Simulation summary

| Formula | Symmetry | Case | Method | Remark | Result |
|---|---|---|---|---|---|
| Ru₂NiAgAl₆ | Amm2 | neutral Ni antisite on the Ru site (next to 9 Al, 1 Ni and 4 Ru), 30-atom supercell, referenced to the pure elements | PET-OMat-S (machine-learned potential) | - | formation energy 1.00 eV |
| AlB2-type manganese diboride | - | Li replacing Mn, sublattice concentration 1/8 | HSE06 | not the ground state | density of states within about 0.4 eV of the Fermi level 0.251 states/eV per atom; spin polarisation near the Fermi level 33.08 %; net spin moment of the cell 20.69 μB; largest spin moment on one atom 3.493 μB |
| InGaAl₂N₄ | C2/m | - | HSE06 | - | calculated widest gap near the Fermi level 3.380 eV; calculated gap between filled and empty levels 3.380 eV |
| NiSe | P63/m | (0001) surface, 3.7 Å film | r²SCAN+rVV10 | - | electron affinity 5.03 eV |
| zinc orthovanadate | Cmce | Te replacing vanadium, sublattice concentration 1/4 | optB86b-vdW | doubtful: it includes the strain energy of another functional's geometry | substitution energy 6.27 eV |
| LaScNiS₃(010) surface | P2₁/m | film thickness 9.3 Å | HSE06 | - | ionization potential 4.38 eV |
| CaMg₄Rh | Pmma | neutral O interstitial, simulation box of 48 atoms | rMS-RPBEl | - | density of states within about 0.4 eV of the Fermi level 0.500 states/eV per atom |
| CaPd₂InGa | - | (100)-cut slab, approximately 9 Å thick, indexed in the unit cell of the ordered structure | rev-vdW-DF2 | - | work function 4.04 eV |
| Pt2GeBi | Pbcm | - | PBEsol | - | calculated band gap 0.00 eV |
| LiNbOsSn | F4̄3m | - | HSE06 | - | calculated band gap 0.92 eV |
| NbW | - | (111)-cut slab, thickness ≈ 7 Å, Ta substituted for the outermost Nb | AM05 | - | density of states within about 0.2 eV of the Fermi level 1.224 states/eV per atom |
| Mn₈Si | I4/mmm | - | SevenNet-l3i5 (machine-learned potential) | - | volume 11.0 Å³/atom |